First-principles data

Li₂HgSiO₄ in Pnma, #62 by DD-RSH-CAM with spin-orbit coupling -> theoretical smallest vertical gap relative to the band gap E_g, both from DD-RSH-CAM 0.59 eV
Sr2HfSiO6 in Fm-3m by DD-RSH-CAM with spin-orbit coupling -> theoretical smallest vertical gap relative to the band gap E_g, both from DD-RSH-CAM 0.00 eV
SrYScO4 in Pnma by DD-RSH-CAM with spin-orbit coupling -> theoretical smallest vertical gap relative to the band gap E_g, both from DD-RSH-CAM 0.00 eV
monticellite (CaMgSiO4) in Pnma by DD-RSH-CAM -> theoretical smallest vertical gap relative to the band gap E_g, both from DD-RSH-CAM 0.00 eV
Rb₃Sr₂TaO₆ in C2/m, #12 by DD-RSH-CAM with spin-orbit coupling -> theoretical smallest vertical gap relative to the band gap E_g, both from DD-RSH-CAM 0.02 eV
Ag₄(SO₄)Te in P2₁3, #198 by DD-RSH-CAM with spin-orbit coupling -> theoretical smallest vertical gap relative to the band gap E_g, both from DD-RSH-CAM 0.09 eV
Be2SnSiAs4 in I-4 by DD-RSH-CAM with spin-orbit coupling -> theoretical smallest vertical gap relative to the band gap E_g, both from DD-RSH-CAM 0.34 eV
Ba₂Bi₂O₅ in P2₁/c, #14 by DD-RSH-CAM with spin-orbit coupling -> theoretical smallest vertical gap relative to the band gap E_g, both from DD-RSH-CAM 0.04 eV